Computed values

formula, space group, system, theory, result
layered hexagonal MgMoN₂, -, -, r²SCAN, G 202 GPa; Young's modulus E 483 GPa
Ta₆InSn, "Pm3̄, cubic", -, "Meep, on r2SCAN", contrast for dense lines and spaces on the mask 94.4 %; best focus (BF) difference between two pitches on the photomask 6.4 nm
K₄GeTe₄, "P4̄3n, cubic", temperature: 300, r2SCAN+rVV10, "r2SCAN Boltzmann-transport lattice thermal conductivity κl along the best-conducting direction at 300 K 0.53 W/m-K; directionally averaged lattice thermal conductivity κl at 300 K for a monoisotopic composition (Peierls–Boltzmann equation, r2SCAN) 0.53 W/m-K; 4-phonon to total scattering rate ratio for heat-carrying modes (phonon BTE, r2SCAN, 300 K) 7.2 %; phonon mean free path at 50% cumulative lattice thermal conductivity at 300 K (BTE, r2SCAN) 16.9 nm; r2SCAN phonon thermal conductivity in the a direction at 300 K from Boltzmann transport theory 0.53 W/m-K; κ_lat,b (300 K, BTE, r2SCAN) 0.53 W/m-K"
titanite-type CaGe₂O₅, "C2/c, monoclinic", -, "Boltzmann transport at a constant relaxation time (r2SCAN's bands fitted to HSE06's, with spin-orbit coupling)", "maximum n-type power factor at 600 K (τ = 10 fs) 6.9 μW/(cm K²); maximum n-type power factor along the best axis at 600 K (τ = 10 fs) 7.2 μW/(cm K²); maximum p-type power factor at 600 K (τ = 10 fs) 25.3 μW/(cm K²); (S²σ)_max for hole doping along the highest-PF axis (CRTA, τ = 10 fs, T = 600 K) 36.0 μW/(cm K²); conductivity effective mass m*c at 600 K for a hole concentration of 10²¹ cm⁻³ 4.08 mₑ; thermopower at 600 K for hole doping of 10²¹ cm⁻³ within the constant scattering time approximation 192 μV/K"
Al₄Si₄C₇, "R3̄m, rhombohedral", pair: Al Si, "a learned potential, in random cells that it relaxed and DFT didn't", "ordering energy from a machine-learning potential, with cells relaxed by the potential rather than by DFT 132 meV per atom"
Rb4NaGaP2, Ibam, -, PBEsol, mass density 2.52 g/cm3; formation energy ΔEcp relative to the most competing phases 45 meV per atom; density of states at the Fermi energy 0.28 per eV per atom
LiZr₄S₇, "P3̄m1, trigonal", start: r²SCAN, G0W0 from r2SCAN, "inelastic lifetime τ of 2 eV electrons in the G0W0 approximation 1.9 fs; electron λ_inel (2 eV, G₀W₀) 0.6 nm; electron λ_inel (5 eV, G₀W₀) 0.6 nm"
Ag₃NbSe₄, "P4̄3m, cubic", temperature: 300, r2SCAN+rVV10, "r2SCAN Boltzmann-transport lattice thermal conductivity κl along the best-conducting direction at 300 K 1.61 W/m-K; directionally averaged lattice thermal conductivity κl at 300 K for a monoisotopic composition (Peierls–Boltzmann equation, r2SCAN) 1.61 W/m-K; 4-phonon to total scattering rate ratio for heat-carrying modes (phonon BTE, r2SCAN, 300 K) 39.4 %; phonon mean free path at 50% cumulative lattice thermal conductivity at 300 K (BTE, r2SCAN) 42.4 nm; r2SCAN phonon thermal conductivity in the a direction at 300 K from Boltzmann transport theory 1.61 W/m-K; κ_lat,b (300 K, BTE, r2SCAN) 1.61 W/m-K"
InTaO₃F₂, "Pmma, orthorhombic", -, "HSE06, of the electrons alone, at long wavelengths", optical anisotropy Δn 0.348; index of refraction 1.858
Ba₆Zn₂Ga, "Fmmm, orthorhombic", -, "phonons alone in r2SCAN, at 300 K", "conduction-electron mean free path at 300 K calculated with r2SCAN plus any correction for spin-orbit interaction 5.1 nm; phonon contribution to the electrical resistivity at 300 K at the r2SCAN level, with any spin-orbit coupling (SOC) correction included 53.61 μΩ·cm"
SnGeS₂, "R3m, rhombohedral", "temperature: 900, bands: hse06, carriers: holes, doping: 19", strained cells' stresses (r2SCAN), longitudinal modulus used as AMSET input 28 GPa
CdZnSb₂, "P2₁/c, monoclinic", -, "AMSET without the carriers' screening of phonons (r2SCAN's bands fitted to HSE06's, with spin-orbit coupling)", "p-type carrier mobility at 600 K computed with AMSET 190 cm² V⁻¹ s⁻¹; p-type PF_max (AMSET, 600 K) 31.5 μW/(cm K²); S (AMSET, p = 10¹⁹ cm⁻³, T = 600 K) 278 μV/K; maximum p-type thermoelectric figure of merit at 600 K (assumed κL) 0.99; hole drift mobility along the second-best axis at T = 600 K from AMSET 165 cm² V⁻¹ s⁻¹; 1/τ_POP (holes, pure crystal, 600 K) 32.6 per ps"
PbIn₂Te₃, "Immm, orthorhombic", -, r2SCAN+rVV10, volume 31.3 Å3/atom
LiAg₂SbSeS₃, "Pmn2₁, orthorhombic", -, DD-r2SCANH with spin-orbit coupling, calculated band gap 1.75 eV
vanadium(II) oxide (VO), "P6₃/mmc, hexagonal", (101̄0) face, r²SCAN, ionisation energy 3.97 eV
FeCo3, Pm-3m, -, r²SCAN, maximum local magnetic moment 2.92 μB; magnetic polarization J 2.15 T; abs(P(EF)) 54 %; magnetic energy difference ΔE = E_other − EFM (lowest-energy other order) 191 meV per magnetic atom
(BF₃)(CF₄)₂(SeF₄), "P1, triclinic", -, HSE06, calculated minimum direct band gap 6.73 eV
chalcopyrite CdSiSb₂, -, "start: r²SCAN, carriers: holes", "G0W0 from r2SCAN, with spin-orbit coupling where it matters, averaged at 300 K, over all directions", average hole effective mass (G0W0) 0.23 mₑ
Mo3Tc2Si3, Ibam, -, r²SCAN, volume 13.8 Å3/atom
Si₁₆BC₁₄N, "Pmm2, orthorhombic", "temperature: 300, grain: 20", r²SCAN, "r2SCAN Boltzmann-transport lattice thermal conductivity κl along the best-conducting direction at 300 K 272.09 W/m-K; directionally averaged lattice thermal conductivity κl at 300 K for a monoisotopic composition (Peierls–Boltzmann equation, r2SCAN) 290.86 W/m-K; 4-phonon to total scattering rate ratio for heat-carrying modes (phonon BTE, r2SCAN, 300 K) 1.2 %; phonon mean free path at 50% cumulative lattice thermal conductivity at 300 K (BTE, r2SCAN) 464.8 nm; r2SCAN phonon thermal conductivity in the a direction at 300 K from Boltzmann transport theory 272.09 W/m-K; κ_lat,b (300 K, BTE, r2SCAN) 255.69 W/m-K"
ZrSnO₄, "Cmmm, orthorhombic", "temperature: 300, mass of: Sn, mass: 91.2", "Boltzmann equation in PET-MAD, on a structure that the potential relaxed and DFT didn't, with Sn's mass set to 91.2", "orientationally averaged κph at T = 300 K from the BTE with a machine-learned force field and an artificial mass for one element 29.68 W/m-K; largest eigenvalue of the κl tensor at 300 K (Peierls–Boltzmann equation, machine-learned force field, mass of one species rescaled) 40.46 W/m-K; smallest principal value of the MLIP-based BTE lattice thermal conductivity tensor at 300 K with the mass of one element artificially altered 22.56 W/m-K; MLIP-BTE phonon thermal conductivity anisotropy factor (highest/lowest direction) at 300 K with one element's atomic mass modified 1.79; directionally averaged lattice thermal conductivity of the isotopically pure crystal at 300 K from the Boltzmann transport equation using a machine-learned interatomic potential, with a modified mass for one element 30.48 W/m-K; mean relative phonon linewidth at 300 K (BTE, machine-learning potential, one element's mass changed) 1.23 %"
Os₄AlSi₃, "P4/mmm, tetragonal", start: PBEsol, G0W0 from PBEsol, "electron lifetime at 2 eV (G0W0 on PBEsol) 12.5 fs; inelastic mean free path λ for electrons at 2 eV from one-shot GW with a PBEsol starting point 4.6 nm; τh at 2 eV (G₀W₀, PBEsol starting point) 7.2 fs; hole inelastic mean free path at 2 eV (G0W0 on top of PBEsol) 3.0 nm; inelastic mean free path λ for electrons at 5 eV from one-shot GW with a PBEsol starting point 2.6 nm"
Sr₃MgIrO₆, "R3̄c, rhombohedral", -, HSE06, calculated minimum direct band gap 1.48 eV
Ag₂Au₂SiSe₄, "I222, orthorhombic", -, r2SCAN+rVV10, net magnetization 0.00 μB per atom